HSE06-D3(BJ)//r2SCAN+rVV10 with a ωB97M-V cluster correction gives the reaction B-O-H* + Sn(NMe2)4 → B-O-Sn(NMe2)3* + HNMe2 (next cycle's ligand exchange; following O-H* + BCl3 → O-BCl2* + HCl and then O-BCl2* + H2O → O-BCl(OH)* + HCl and then O-BCl(OH)* + H2O → O-B(OH)2* + HCl; the grafted B is bonded to one O of the surface) on OH-terminated α-cristobalite SiO2(101) with 4.9 OH nm⁻² as single silanols (computational cell spanning 1.63 nm^2) (remark: r2SCAN+rVV10 missed its lab check on barriers; a lower path may exist) an E_a (from the adsorbed state) of 0.52 eV, an E_TS relative to the separated reactants of -1.06 eV, a reverse barrier from the adsorbed products of 1.25 eV and an overall energy barrier including desorption (largest rise from any state to a subsequent one) of 1.57 eV.